Computed values

| Crystal | Space group | Case | Method | Remark | Result |
|---|---|---|---|---|---|
| amorphous oxide with a metal composition of In:Ga:Zn = 10:1:1 | - | In atom (bonded to 5 O at 2.04 to 2.19 Å), defect-free, melt-quenched sample 5 | r²SCAN with semicore states | such values missed their lab check, which had only other elements; a learned potential made the glass | indium-115 quadrupolar coupling C_Q -179 MHz |
| hafnium segregated at the Mo(110)∥TiN(001) coincidence interface | - | site of lowest segregation energy, one solute atom per 0.84 nm², near-coincidence match of 12:10 surface cells, in-plane rotation 26.2°, misfit accommodated by straining TiN -1.9% and -4.1% | r2SCAN | an idealized interface, with no sites tried inside the TiN | r$_{min}$(Hf–N) measured from the solute 2.24 Å; r$_{min}$(Hf–Mo) measured from the solute 2.64 Å; r$_{min}$(Hf–Ti) measured from the solute 2.89 Å; Bader charge of solute Hf 1.26 e; Voronoi volume of the Hf solute 17.8 Å3 |
| clean (0001) surface of Re | - | reaction NH3 → NH2* + H* (dissociative adsorption), 1.05 nm² supercell | r²SCAN+rVV10 | - | TS bond length of the H–N bond that is cleaved 1.41 Å; lower bound on the imaginary frequency of the transition state 1313 cm⁻¹ |
| MoSi2 | I4/mmm | interstitial P, most stable site, P next to 4 Si and 4 Mo | r2SCAN | - | P Bader charge -2.20 e; V$_{Bader}$(P) 16.5 Å3 |
| MFM capacitor at V = 0 (film: Pca21 Hf$_{0.5}$Zr$_{0.5}$O$_2$ (001), both electrodes: TiN (111) with Ti termination) | - | 8 cation planes thick, ordered alloy, rock-salt TiN strained to fit the film, abrupt single-domain model, polarization counted from cubic fluorite, with Sc in place of all the outermost cations and 1/2 O removed for each outermost cation at its top interface, polarized toward the top interface, at the interface that the polarization points away from | r²SCAN+rVV10 | not checked against measurements; the film became distorted at an interface | Hf(film)–Ti(electrode) contacts per unit interface area 12.6 per nm²; closest Hf(film)···Ti(electrode) contact 2.93 Å; mean separation of film Hf and electrode Ti atoms in contact across the interface 3.39 Å |
| the gas-phase reaction Ru(acac)2(CO) + SiH3NHSiH3 → RuH(N(SiH3)2)(acac)2(CO) | - | second reactant: a molecular model of an imide bridge; surface modeled: silicon nitride; acac: acetylacetonate | ωB97M-V//ωB97X-D3(BJ) | - | Eckart transmission coefficient for the highest-energy transition state at 100 °C 1; Eckart transmission coefficient for the highest-energy transition state at 200 °C 1; Eckart transmission coefficient for the highest-energy transition state at 300 °C 1; Eckart transmission coefficient for the highest-energy transition state at 400 °C 1 |
| hexagonal MoP (molybdenum phosphide) | P-6m2, hexagonal | one N atom captured by the P monovacancy, N coordinated by 6 Mo | r2SCAN | rough, from a coarse k-mesh | relaxation volume -8.1 Å3 |
| a-InZnO (In:Zn = 5:1) | - | O atom (bonded to 4 In; 2.67 Å from the defect) at an O vacancy (charge 0; the missing O was bonded to 3 In; nearest metals In at 2.3 Å, In at 2.3 Å, In at 2.4 Å, In at 2.8 Å and In at 3.2 Å) | r2SCAN | such values missed their lab check; a learned potential made the glass | ¹⁷O C_Q 3.55 MHz; electric field gradient asymmetry parameter 0.72 |
| Si(SiH$_3$)$_3$-Cl + HF$_2$⁻ (Si-Cl cleavage in water, cluster model of halogen-etched Si) | - | 6 extra explicit H2O, [etchant] = 1 M, associative pathway | ωB97M-V/SMD//B3LYP-D4 | this method missed its lab check | Gibbs free energy of the reactant complex relative to the separated reactants at 25 °C 17.8 kJ mol⁻¹; Gibbs free energy of the intermediate (adduct) relative to the separated reactants at 25 °C -4.2 kJ mol⁻¹; ΔG$_{PC}$ relative to isolated reactants (T = 25 °C) -21.4 kJ mol⁻¹ |
| monoclinic ZrO2 | P21/c | Cl on O's site next to Y on Zr's site, charge -1, spin 1/2, on the O site with 3 Zr at a mean 2.09 Å, about C1 symmetry, nucleus: Zr with 7 O at 2.00 to 2.34 Å, 3.29 Å from the atom with the most spin | PBEsol on HSE06 geometries | - | integrated spin magnetization in the atom's Voronoi volume 0.022 electrons |
| HfS$_2$ (P-3m1) with Ta replacing 11.1% of the Hf atoms, i.e. 1.7×10²¹ Ta atoms per cm³ | - | layered bulk crystal, periodic neutral dopants, pristine r2SCAN+rVV10 cell, no SOC | r²SCAN on r²SCAN+rVV10 geometries | the same calculation in HSE06 missed its lab check | free-carrier optical mass for light polarised along c (rigid-band host, equal electron concentration) 7.52 m_0; optical effective mass for E ⊥ c (pure host, rigid bands, equal electron count) 0.497 m_0 |
| IrF$_6$ adsorbate on the Si-terminated (011) surface of IrSi (axis setting b < a < c) precovered with 7.6 Cl atoms per nm² | - | supercell area of 1.57 nm² | RPBE//rev-vdW-DF2 | the same calculation in rev-vdW-DF2 missed its lab check on clean surfaces | adsorption energy E$_{ads}$ (negative = bound) -0.38 eV |